According to N12, Ti5CuAl4 in P4/mmm, No. 123 has a heat of formation of -0.34 eV per atom.
At the rVV10 level, AgH4MoNS4 in I-4, No. 82 shows a heat of formation of -0.44 eV per atom.
According to WC, Cu2GeSTe2 in Imm2, No. 44 has a heat of formation of -0.05 eV per atom.
At the DFT-r2SCAN level, AgTi4SnC2 in P-6m2 shows a heat of formation of -0.69 eV per atom.
At the r²SCAN+SOC level, Hf2Au2CuZnAl2 in P-4m2, No. 115 (remark: doubtful: it includes the strain energy of another functional's geometry) shows a heat of formation of -0.38 eV per atom.
At the DFT-r2SCAN level, HfMoSe2Te2 in P3m1 (remark: doubtful: it includes the strain energy of another functional's geometry) shows a heat of formation of -0.71 eV per atom.
At the DFT (LDA) level, AgSiP in R3m, No. 160 shows a heat of formation of -0.01 eV per atom.
According to BEEF-vdW, Pb3Cd2S3Te2 in R3m, No. 160 (remark: doubtful: it includes the strain energy of another functional's geometry) has a heat of formation of -0.47 eV per atom.
At the DFT-PBEsol level, CGe5Si2 in P3m1 shows a heat of formation of 0.32 eV per atom.
At the DFT-PBEsol level, Hf3Au2 in I4/mmm, No. 139 shows a heat of formation of -0.40 eV per atom.
According to r²SCAN+SOC, CaN6 in P21/m has a heat of formation of -0.17 eV per atom. In experiments on CaN6 (orthorhombic, Fddd), the formation enthalpy is 14 kJ/mol.
At the DFT-r2SCAN level, Ag5AlF8 in C2/m, No. 12 shows a heat of formation of -1.90 eV per atom.
At the DFT-HSE06 level, Ta3RuN4 in P-6m2, No. 187 (remark: doubtful: it includes the strain energy of another functional's geometry) shows a heat of formation of -0.62 eV per atom.
At the r²SCAN+rVV10 level, Zr2TiS3Se3 in P3m1, No. 156 shows a heat of formation of -1.61 eV per atom.
At the DFT-PBEsol level, TiSiC2 in P3m1, No. 156 shows a heat of formation of -0.11 eV per atom.
According to DFT-r2SCAN, Mg2PtZn in Fm-3m, No. 225 has a heat of formation of -0.54 eV per atom.
At the PET-OMat-S (machine-learned potential) level, FePdCu2 in P4mm, No. 99 shows a heat of formation of 0.00 eV per atom.
According to LAK, TiPd2 in Immm, No. 71 (remark: doubtful: it includes the strain energy of another functional's geometry) has a heat of formation of -0.53 eV per atom.
According to vdW-DF3-opt1, Ta2MoCu6Al3 in Cmmm, No. 65 has a heat of formation of -0.10 eV per atom.
According to rVV10, Hg7Se2Te5 in R3m, No. 160 (remark: doubtful: it includes the strain energy of another functional's geometry) has a heat of formation of -0.05 eV per atom.
At the DFT-HSE06 level, RbOsF6 in R-3m, No. 166 shows a heat of formation of -2.31 eV per atom.
According to mBEEF, Hf2TiNi in P4mm, No. 99 has a heat of formation of -0.21 eV per atom.
At the DFT-PBEsol level, Ca4Cu3AuGa2 in Cm shows a heat of formation of -0.39 eV per atom.
According to SevenNet-l3i5 (machine-learned potential), V3Re2WP6 in P-31m, No. 162 has a heat of formation of -0.56 eV per atom.